Calculations on the (213) tetragonal ordered In₀.₅Al₀.₅Te surface (I4̄2d) with r2SCAN+rVV10 yield a surface energy of 0.33 J/m2.

Calculations on the (0001) surface of Ba4AgHgSnSb (R3m) with r2SCAN+rVV10 (remark: may be polar) yield a surface energy of 0.57 J/m2.

Calculations on the (114) surface of Sr3La2Te10 (I4/mmm) with r2SCAN+rVV10 yield a surface energy of 0.53 J/m2.

With r2SCAN+rVV10, we obtain for the (331) cubic ThSeS surface (F4̄3m) a surface energy of 0.72 J/m2.